Computed values

L12 Pt3Sn (Pm-3m), W substituting for Sn, 1 in 8 by optB88-vdW (remark: doubtful: it includes the strain energy of another functional's geometry) => substitution energy 0.25 eV
cubic TlNaRb₂F₆ (Fm3̄m), point defect Pb_Tl, 1 in every 4 substituted by DFT-PBEsol (remark: doubtful: the cell isn't fully relaxed) => substitution energy -0.34 eV
tetragonal PdYAs (P4/nmm), point defect Sb_As, 1 in every 8 substituted by DFT (r2SCAN) => substitution energy 0.58 eV
monoclinic CuY₆Se₃S₂ (C2/m), point defect N_S, 1 in every 8 substituted by DFT (r2SCAN) => substitution energy 1.69 eV
V3AsN (Cmcm), O substituting for N, 1 in 6 by DFT-PBEsol => substitution energy -0.71 eV
hexagonal In₃Mg₄ (P6₃/m), point defect Ag_Mg (next to 9 In and 3 Mg), 1 in every 16 substituted by DFT (r2SCAN) (remark: doubtful) => substitution energy 0.13 eV
monoclinic Ga₄In₄P₃As₅ (Pm), point defect Si_As (site 3 of 5), 1 in every 10 substituted by DFT-PBEsol (remark: doubtful) => substitution energy 1.29 eV
MgLaYAg (P4mm), Pb substituting for Mg, 1 in 8 by PET-MAD-S 1.6 (machine-learned potential) => substitution energy -1.40 eV